The (110) facet of TiWSi4 (F222) (4.0 Å thick layer) was studied in DFT-PBE (remark: doubtful: it includes the strain energy of another functional's geometry), where its surface energy equals 1.92 J/m².
The (001) facet of LiZn (Fd-3m) (4.5 Å thick layer) was studied in PET-OMAD-S (machine-learned potential), where its surface energy equals 0.90 J/m².
As measured, Fe (phase not stated) has a mean surface energy of 2.08 J/m² (at melting point). Within DFT (LDA), the (0001) surface of hcp Fe (P63/mmc) (3.8 Å film) (remark: doubtful: it includes the strain energy of another functional's geometry) is found to have a surface energy of 3.39 J/m².
Experimentally, W (Im-3m) has a mean surface energy of 2.765 J/m². Within PET-MAD-S 1.6 (machine-learned potential), the (110) facet of body-centered cubic W (8.9 Å thick layer) is found to have a surface energy of 3.53 J/m².